Calculated properties

When LiCaP (P-62m, no. 189) is calculated with PBEsol, the lowest optical-branch frequency at the BZ center (negative for an imaginary mode) is 150.2 cm⁻¹.
When CaRu₂Al₃ (P4/mmm, no. 123) is calculated with HSE06, the lowest optical-branch frequency at the BZ center (negative for an imaginary mode) is 99.53 cm⁻¹.